Computed values

| crystal | space group | case | functional | remark | surface energy σ [J/m^2] |
|---|---|---|---|---|---|
| (001)-oriented LuGeSe3 surface | P21/c | - | r²SCAN+rVV10 | - | 0.47 |
| (20-1)-oriented Sn8Li6SbBr24 surface | C2/c | - | r2SCAN | perhaps lowered by a distortion | 0.09 |
| (210)-oriented AlMoWTa surface | Pmmm | - | r2SCAN | - | 2.81 |
| (100)-oriented Zr2S surface | Pnnm | - | r²SCAN+rVV10 | - | 1.52 |
| (10-10)-oriented D019 Mg0.25Cd0.75 surface | - | - | r²SCAN+rVV10 | - | 0.73 |
| (110)-oriented sodalite-type Al6Ca4O13 surface | - | - | r2SCAN | - | 1.34 |
| (201)-oriented Nb2Ga2Sr3BaO12 surface | P42/mcm | - | r2SCAN | - | 1.35 |
| LuTi2N2 | Immm | (001) surface | r2SCAN | - | 1.90 |
| (10-2)-oriented Zr3Hf6ScN12 surface | P2/m | - | LDA | - | 1.61 |
| TiPt6Zn | P4/mmm | (111) surface | r2SCAN | - | 2.13 |
| HfGe2N4 | P4122 | (100) surface | r2SCAN | - | 1.60 |
| (01-12)-oriented AlIr3FeLi surface | P3m1 | - | r2SCAN | - | 2.43 |